## gaseous Ir(MeCp)(CO)2, name: dicarbonyl(methylcyclopentadienyl)iridium
G0W0@ωB97X-D3(BJ)//ωB97X-D3(BJ) results
remark: not checked against measurements
binding energy of occupied level 7, counted from the highest, with levels of like energy grouped: 13.1 eV
binding energy of occupied level 8, counted from the highest, with levels of like energy grouped: 13.4 eV
binding energy of occupied level 9, counted from the highest, with levels of like energy grouped: 13.4 eV
binding energy of occupied level 10, counted from the highest, with levels of like energy grouped: 14.0 eV
binding energy of occupied level 11, counted from the highest, with levels of like energy grouped: 14.6 eV
binding energy of occupied level 12, counted from the highest, with levels of like energy grouped: 14.8 eV

## amorphous ternary oxide containing gallium and zinc in a mole ratio of 1 to 1, O atom (bonded to 2 Ga and 1 Zn; 3.81 Å from the defect) at an O vacancy holding two H (charge +2; as one H on metal and a hydroxyl; the missing O was bonded to 1 Ga and 2 Zn; nearest metals Ga at 1.7 Å, Zn at 2.1 Å, Zn at 2.1 Å, Zn at 2.9 Å and Zn at 3.8 Å)
LAK on r²SCAN geometries results
remark: such values missed their lab check; a learned potential made the glass
¹⁷O C_Q: 4.70 MHz

## amorphous ternary oxide containing gallium and zinc in a mole ratio of 5 to 1, Ga atom (neighbours O at 1.90, 1.93, 2.00 and 2.08 Å; H at 1.63 Å; nearest metal Ga at 2.85 Å; 1.63 Å from the defect) at interstitial H (charge -1; as H on metal; nearest metals Ga at 1.6 Å, Ga at 1.6 Å, Ga at 2.9 Å, Ga at 3.0 Å and Ga at 3.3 Å)
LAK ΔSCF on r²SCAN geometries results
remark: not checked against measurements; a learned potential made the glass; usually not the lowest form at this charge; without the cell's charged background, about 0.2 eV higher per unit of positive charge
ΔE$_B$(Ga 2p) with respect to the pristine-film Ga average: 0.02 eV

## surface reaction RhCl(CO)$_2$(ads) → RhCl(CO)(ads) + CO(ads) on CH$_3$-covered Rh(211) (7.5 CH$_3$ per nm²), 1.07 nm² cell
r²SCAN+rVV10//rev-vdW-DF2 results
remark: the same calculation in rev-vdW-DF2 missed its lab check on clean surfaces' barriers; the layer rearranges into a higher form than its reference, and a lower one may exist; the slab's lower magnetic state isn't used
activation energy (E$_a$) relative to the adsorbed reactant state: 0.48 eV
saddle-point energy with respect to the gaseous reactant: -2.12 eV
transition-state energy relative to that on the clean surface, both referenced to the gas phase: 2.76 eV

## gas-phase dissociative ionization e⁻ + YCl3(PMe3) → YCl2(PMe3) + Cl⁺ + 2 e⁻
B2GP-PLYP-D3(BJ)//ωB97X-D3(BJ) results
remark: not checked against measurements
thermodynamic threshold (T = 0 K): 18.70 eV

## gaseous GeBr, name: bromogermylidyne radical
binary-encounter-Bethe (BEB) theory on G0W0 levels//ωB97X-D3(BJ) results
remark: not checked against measurements
⟨σ$_{ion}$ v⟩ for Maxwellian electrons at kT_e = 2 eV: 7.7e-16 m³/s
⟨σ$_{ion}$ v⟩ for Maxwellian electrons at kT_e = 3 eV: 4.4e-15 m³/s
⟨σ$_{ion}$ v⟩ for Maxwellian electrons at kT_e = 5 eV: 2.1e-14 m³/s
⟨σ$_{ion}$ v⟩ for Maxwellian electrons at kT_e = 10 eV: 8.4e-14 m³/s

## hydroxylated α-Al2O3(0001), with 15.3 bridging OH per nm², band of the symmetric Al-O stretch of OH bonded to two Al and Ru (mixed with the Al-O stretch of O bonded to two Al and Ru; one mode per cell) at the reacting site after the step O-H* + RuCp2 → O-Ru(C5H5)* + CpH, 1.4 nm² cell
DFT (PBEsol) results
remark: the product may have lower forms
average length of the stretching bonds: 1.866 angstrom

## InGaZnO$_4$ (amorphous, quench rate = 3 K/ps), O atom (bonded to 1 In, 1 Ga and 1 Zn; 3.02 Å from the defect) at an O vacancy holding one H (charge -1; as H on metal; the missing O was bonded to 1 In, 1 Ga and 1 Zn; nearest metals Zn at 1.7 Å, In at 2.0 Å, Ga at 2.6 Å, Ga at 3.4 Å and Ga at 3.6 Å)
HSE06 on r²SCAN geometries results
remark: such values missed their lab check; a learned potential made the glass; metals trap two of the electrons, and in HSE06 such forms are almost never as stable as charge +1
¹⁷O C_Q: 5.54 MHz

## C in Fd-3m, Cl on C's site, net spin 2 μB at charge +1 and 3 μB at charge 0
DFT (r2SCAN) results
remark: the spin is unsure; such values missed their lab check
0 K emission peak width (FWHM) for capture of a CBM electron by the +1 charge state: 0.47 eV

## oxygen at an interstitial site near the junction of monoclinic-phase HfO$_2$(001) and amorphous SiO$_2$, 5.2 Å into the amorphous SiO2 from interface 2, bonded to 1 O + 2 Si at charge +1, bonded to 2 Si at charge -2
hybrid DFT (HSE06) results
remark: one site in one model; a metastable level; this method missed its lab check; includes rebonding
mass-weighted displacement ΔQ between charge states 0 and -1: 16.6 amu^½ Å

## 4H-SiC in P63mc, Ge on Si's site next to N on C's site, 4H polytype, charge +1, on the Si site with 4 C at 1.89 to 1.90 Å and the C site with 4 Si at 1.88 to 1.90 Å, atom: C with 3 Si at 1.88 to 1.90 Å and 1 Ge at 1.93 Å, 1.9 Å from the defect
DFT (r2SCAN) results
ground-state Bader charge of C: -2.44 e
defect-induced change in the Bader charge on carbon: 0.33 e

## zircon (ZrSiO$_4$), bismuth dopant on a silicon site
r²SCAN with HSE06 band edges results
remark: such peaks were too low in GaN; this method missed its lab check on levels
peak emission energy E$_{em}$ for electron capture at charge 0 (if radiative): 2.67 eV

## Pca2_1 HfO$_2$ (001) slab in vacuum (6 cation layers), polar axis c, 1×2 cell, with 2 × (OH⁻ added on the positive face and H⁺ added on the negative face), doped with 1 Mg for Hf and 1 O vacancy per 52 Å² cell, dopants in the middle layers
r²SCAN+rVV10 results
remark: not checked against measurements; the doped film is only metastable; includes a lasting rearrangement of the host; sensitive to the arrangement of H; the k-mesh can miss a band edge
VBM depth below the vacuum level of the negative polar face: 6.90 eV
EA (positive polar face): 2.36 eV
electron affinity (EA) on the face with negative polarisation charge: 2.61 eV

## amorphous Ga-Zn oxide (Ga:Zn = 1:2), O atom (bonded to 1 Ga and 3 Zn; 3.72 Å from the defect) at interstitial H (charge +1; as a hydroxyl; nearest metals Zn at 2.3 Å, Zn at 2.5 Å, Ga at 2.6 Å, Zn at 2.8 Å and Ga at 2.9 Å)
LAK on r²SCAN geometries results
remark: such values missed their lab check; a learned potential made the glass; includes a lasting rearrangement of the glass; the sign means little, as η is near 1
¹⁷O C_Q: -2.36 MHz

## amorphous SiO$_2$ with a surface OH density of 4.1 nm⁻², band of the Si-O stretch of OH bonded to Si (mixed with the Si-O stretch of O bonded to Ru and Si; the higher in wavenumber of 2 such; one mode per cell) at the reacting site before the step O-H* + O-Ru(EtCp)* → (O)2Ru* + EtCpH (earlier: Ru(EtCp)(dmpd) binds at O-H and loses dmpd as Hdmpd; dmpd = 2,4-dimethylpentadienyl), 1.5 nm² cell
rev-vdW-DF2 results
remark: not checked against measurements; one small patch, and a learned potential made the glass
out-of-plane IR intensity per cell: 100 km/mol

## aluminum nitride, nitrogen-scandium pair (N$_{\mathrm{i}}$–Sc$_{\mathrm{Al}}$), charge 0, spin 1/2, about Cs symmetry, nucleus: N with 4 Al at 1.87 to 1.91 Å, 3.01 Å from the atom with the most spin, mean of 2 alike
hybrid DFT (HSE06) results
isotropic ¹⁴N hfcc: 2.97 MHz
¹⁴N dipolar HFCC A$_{dip}$ (A∥ = A$_{iso}$ + 2A_dip): 0.72 MHz
¹⁴N NQCC: 0.26 MHz
η$_{EFG}$: 0.64
Voronoi atomic spin population ρ: 0.012 electrons
s-projected spin magnetization within the atom's PAW sphere: 0.001 electrons

## vanadium disilicide in No. 180, C40 structure, in tension along [10-10], other stresses relaxed
RPBE results
remark: the same calculation in r2SCAN missed its lab check
tensile σ$_{ideal}$ (first true-stress peak): 23.5 GPa

## the aqueous cleavage of the Si-Si bond of Si(OH)3-SiH2F (a cluster model of silicon) by HF, 3 further explicit waters, etchant at 1 mol/L, associative path
ωB97M-V/SMD//B3LYP-D4 results
remark: this method missed its lab check; the change with temperature is unreliable
Δ‡G at 80 °C (greatest increase from the reactants or any preceding local minimum): 84.9 kJ/mol
log10 of the pseudo-first-order Eyring rate constant per bond in s⁻¹ at 80 °C and 1 mol/L etchant: 0.3

## Hf(NH$_2$)Br$_2$* → Hf(HBr)(NH)Br* on Hf/N-terminated HfN(100)
rev-vdW-DF2 results
remark: this method missed its lab check; the path's real top is probably higher; probably too high; only an estimate, as no saddle converged
activation energy (E$_a$) relative to the adsorbed reactant state: 2.29 eV

## Si(100)-(2×1), with one H on each dimer atom, etch step (*Si)2(*SiH)SiF + HF(g) + H2O(g) → (*Si)(*SiH)SiF2 + *SiH + H2O(g) (HF breaking the Si-Si back bond, with H2O as the proton's relay; doped with P; P in place of a subsurface Si, two bonds from the site), 1.18 nm² cell
rev-vdW-DF2//r²SCAN+rVV10 results
remark: r2SCAN+rVV10 missed its lab check on barriers; a state is metallic, and so sensitive to the k-mesh; for very heavy doping, and the dopant's effect is uncertain by about 0.1 eV
E$_a$ (from the adsorbed state): 1.20 eV
E(TS) − E(separated reactants): 0.33 eV

## amorphous HfO2 with 6.7 OH per nm², then modified (added HCl: 5.0 per nm²), recoil ejection of HfCl3 from the surface, kick along the outward normal to the group HfCl3 as a whole with ligands that it shared with its neighbours, which has 4 Hf-O and 1 Cl-Hf bonds to the surface and whose Hf lies 1.85 Å below the highest atom, 1.19 nm² cell at 0 K
DFT (r2SCAN) results
remark: a learned potential made the glass
average Hf-O bond length to the surface before the kick: 2.13 angstrom
d(Cl–Hf) for the bond to the surface before the kick: 2.66 angstrom
average length of the Hf-Cl bonds within the group before the kick: 2.57 angstrom
net Bader charge on the group before the kick: 0.48 e
Bader effective charge of the struck hafnium atom before momentum transfer: 2.56 e
mean Bader charge on the bonded Hf neighbors before the kick: 2.59 e

## Ge(110), with one H on each top Ge atom, after adsorbing 8.8 O per nm², removal of one surface atom as Ge(g), 1.36 nm² cell
HSE06//r²SCAN+rVV10 results
remark: not checked against measurements; an upper bound
lowest-energy removal cost among the sites examined, any ligands taken off the surface: 5.64 eV

## beta-Ga2O3 in C2/m, Be on Ga's site next to interstitial H, charge +1, spin 1/2, on the Ga site with 4 O at a mean 1.84 Å, about C1 symmetry, nucleus: Ga with 4 O at 1.81 to 1.93 Å, 1.93 Å from the atom with the most spin
hybrid DFT (HSE06) results
⁶⁹Ga quadrupole coupling constant: 30.7 MHz
η$_{EFG}$: 0.84
Voronoi atomic spin population ρ: -0.007 electrons
s-projected spin magnetization within the atom's PAW sphere: -0.004 electrons
net p-electron spin within the atom's projector augmented-wave sphere: -0.009 electrons
atomic d spin population ρ$_d$ (PAW sphere): 0.003 electrons

## titanium disilicide in No. 70, free-standing (010) slab, 1.24 nm thick,, with a the shortest axis and c the longest, 18 atomic layers, both faces Si-terminated and cut 0.72 Å above the next Ti layer, with 4.9 F atoms/nm² adsorbed in an ordered layer on the top face
PBEsol on rescaled r²SCAN geometries results
electronic density of states D(E$_F$) per atom of the conducting material: 0.437 states/(eV atom)